Calculations on LaY4P5 (Immm) with r2SCAN yield a mean atoms-in-molecules (AIM) charge on La of 1.69 e, a mean atoms-in-molecules (AIM) charge on Y of 1.87 e and a mean atoms-in-molecules (AIM) charge on P of -1.83 e.